harmonic transition-state theory on optB88-vdW//rev-vdW-DF2 run on reaction Ru(acac)3* → Ru(CH₃C(O)CHC(CH₂)O)(acac)2* + H* on Ru(10-15) precovered with 4.1 CH₃ per nm², 1.69 nm² cell, acac: acetylacetonate (remark: the same calculation in rev-vdW-DF2 missed its lab check on clean surfaces' barriers; may be too fast, as any rise to the separated fragments isn't counted) finished: base-10 logarithm of the forward reaction rate constant in s⁻¹ at 200 °C = 3.5, base-10 logarithm of the forward reaction rate constant in s⁻¹ at 300 °C = 5.0, base-10 logarithm of the forward reaction rate constant in s⁻¹ at 400 °C = 6.1
PBE0-D3(BJ) on r2SCAN+rVV10 geometries run on a-La₂Si₂O₇, reaction Si-O + H2 → Si-H + H-O of one molecule with one Si-O bond, at one 1.64 Å bond picked for a low product, with the attacked Si bonded to 4 O, and the leaving O to 1 Si and 2 La at angles of 96° and 108° to the bond (remark: a learned potential made the glass) finished: computed supercell bandgap at the Γ point prior to insertion of the molecule = 6.59 eV, computed supercell band gap at Γ with the unreacted molecule nearby = 6.70 eV, computed Γ-point band gap of the product supercell = 6.75 eV